AlB₂ (P6/mmm, No. 191), -0.5% uniaxial strain along [0001]
functional: PBEsol
lowest zone-center optical phonon frequency (negative if imaginary): 306.4 cm^-1

TaCo2B2 (I4/mmm), -2.25% biaxial strain in the (110) plane
functional: HSE06
lowest zone-center optical phonon frequency (negative if imaginary): 160.4 cm^-1

Cd₅Hg₂S₆Se (Imm2, No. 44), -2% uniaxial strain along [100]
functional: HSE06
lowest zone-center optical phonon frequency (negative if imaginary): 22.89 cm^-1

PdAlSb (F-43m, No. 216)
functional: LDA
lowest zone-center optical phonon frequency (negative if imaginary): 169.3 cm^-1

WTeCl₄ (P-1, No. 2)
functional: r2SCAN+D3(BJ)
lowest zone-center optical phonon frequency (negative if imaginary): 27.65 cm^-1

Sc₂ZrN₃ (Immm, No. 71), -1.5% uniaxial strain along [010]
functional: r2SCAN
lowest zone-center optical phonon frequency (negative if imaginary): 212.7 cm^-1

Lu₃ScC₂F₄ (Cm, No. 8)
functional: r2SCAN
lowest zone-center optical phonon frequency (negative if imaginary): 98.70 cm^-1

ordered Ga₀.₄Al₀.₆N (R3m, No. 160), -1.2% biaxial strain in the (0001) plane
functional: PBEsol
lowest zone-center optical phonon frequency (negative if imaginary): 92.39 cm^-1
average lattice thermal conductivity at 300 K: 133.6 W/mK
in-plane (⊥ c) lattice thermal conductivity at 300 K: 161.7 W/mK
mean phonon thermal conductivity κph at 300 K, excluding phonon-isotope scattering: 143.1 W/mK